Simulation summary

r2SCAN+rVV10 predicts that H3NO4 (R3, #146) has a formation energy of -0.73 eV per atom.